Computed values

O-site Br (site 3 of 4) in Al$_{2}$CaO$_{4}$ in P2$_{1}$/m, no. 11 (1 out of 16) was studied in OFR2, where its cell spin magnetic moment equals 1 μ_B and its largest atomic spin magnetic moment equals 0.111 μ_B.